Calculated properties

Task: estimate the r2SCAN result for Au3Zr5 [P6_3/mcm].
Answer: density of states at the Fermi level 0.85 per eV per atom

Q: What does r2SCAN give for BaSeO4 [I41/a]?
A: The m_e* (∥ ab) is 0.57 m₀ and the c-axis electron effective mass is 0.48 m₀.

Task: estimate the r2SCAN result for Ag3Ni2La4 [P2/m].
Answer: maximum ρλ over the transport axes 25.1 ×10⁻¹⁶ Ω m²

Q: What does r2SCAN+U shifted to the HSE06 gap give for FrNiO2 [C2/m]?
A: The lowest photon energy with direct absorption coefficient α_dir ≥ 1 μm⁻¹ is 3.08 eV, the calculated optical absorption onset relative to E_g is 0.01 eV, the lowest photon energy with direct absorption coefficient α_dir ≥ 10 μm⁻¹ is 3.09 eV, the direct optical absorption coefficient α at λ = 589 nm is 0.00 per μm and the ideal solar cell efficiency for a 0.5 μm thick absorber with direct absorption only is 3.7 %.

Q: What does r2SCAN give for RhCo4 [I4/m]?
A: The volume is 12 Å^3/atom.

Q: What does r2SCAN give for VZnGa [P4/nmm]?
A: The CIE 1976 lightness is 82, the a* (CIELAB colour) is 0.00, the CIE b* is -4 and the metric chroma C*_ab is 4.

Task: estimate the r2SCAN result for Au3Yb7 [P6_3mc].
Answer: calculated electronic band gap E_g with SOC included 0.00 eV

Q: What does r2SCAN give for SrMg2AuSn [I4mm]?
A: The formation energy is -0.6 eV atom⁻¹.

Task: estimate the r2SCAN result for Al9Fe3Sc2 [C2/c].
Answer: density of states at the Fermi level 0.46 per eV per atom

Q: What does r2SCAN give for CoMo3B3 [Cmcm]?
A: The elastic stiffness constant C11 is 550 GPa, the elastic stiffness constant C12 is 221 GPa, the elastic stiffness constant C13 is 217 GPa, the elastic stiffness constant C22 is 588 GPa, the elastic stiffness constant C23 is 163 GPa and the elastic stiffness constant C33 is 607 GPa.

Q: What does r2SCAN+rVV10 shifted to the HSE06 gap give for GeSe2 [Ibam]?
A: The calculated optical absorption onset relative to E_g is 0.86 eV, the lowest photon energy with direct absorption coefficient α_dir ≥ 10 μm⁻¹ is 3.07 eV, the direct optical absorption coefficient α at λ = 589 nm is 0.025 per μm and the ideal solar cell efficiency for a 0.5 μm thick absorber with direct absorption only is 7.8 %.

Task: estimate the r2SCAN result for PbTlRbO3 [P2_1/m].
Answer: energy above hull (E_hull) 70 meV atom⁻¹, cohesive energy 3.45 eV atom⁻¹, ρ_calc 7.16 g/cm3 and E_form (SOC) -1.042 eV atom⁻¹